DFT results

4H-SiC (space group P63mc, #186), S_Si defect, lowest-energy structure taken separately for each charge by HSE06 (remark: the same atoms are lower as another defect; a charge isn't stable at this strain; not checked against measurements) → strain-induced shift in formation energy under -2% in-plane biaxial strain on (001), q = +1, E_F = E_VBM 223 meV